DFT results

According to r²SCAN, ScFeSi in I4/mmm has a Vzz(Sc) of -1.03 ×10²¹ V/m², an asymmetry parameter of the electric field gradient at Sc of 0.00, a Sc quadrupolar coupling constant CQ (absolute value) of 5.50 MHz, a highest nuclear quadrupole resonance frequency of scandium of 1.18 MHz, a Vzz(Fe) of 0.19 ×10²¹ V/m² and an asymmetry parameter of the electric field gradient at Fe of 0.77.